Q: What does DFT (LDA) give for an antiparallel WSe2/MoSe2 van der Waals bilayer with stacking sequence AbA/CbC (bottom layer first) (stacking written from the bottom layer up, anion sites capitalized, lattice mismatch fully accommodated by strain, field-effect doping with two symmetric gates, 300 K electronic temperature, no relaxation upon doping) (remark: not checked against measurements)?
A: The electronic free energy relative to AbA BaB stacking with 3×10¹³ electrons per cm² is 37.25 meV per unit cell.

Task: estimate the rev-vdW-DF2 result for an antiparallel MoS2/WS2 van der Waals bilayer with stacking sequence AbA/CbC (bottom layer first) (stacking written from the bottom layer up, anion sites capitalized, lattice mismatch fully accommodated by strain, field-effect doping with two symmetric gates, 300 K electronic temperature, no relaxation upon doping) (remark: not checked against measurements).
Answer: electronic free energy relative to AbA BaB stacking with 3×10¹³ electrons per cm² 18.56 meV per unit cell